With PBEsol ΔSCF on r2SCAN+rVV10 geometries, we obtain for a surface Al atom (bonded to F and 4 O, and to F of the adsorbate; 3.4 Å below the adsorbate-free surface's top heavy atom) beside reacted SiF4 (split into F3Si (on Al, F and O) and F (on Al)) on amorphous Al$_2$O$_3$ with 7.2 F atoms/nm² (coverage 0.90 per nm²) (remark: its lab check passed, but had no case like this; one small patch, and a learned potential made the glass; the surface is metastable, as it has a lower form; other products may be lower) a binding energy offset of the aluminum 2p3/2 photoemission peak from the substrate's own peak of 0.40 eV.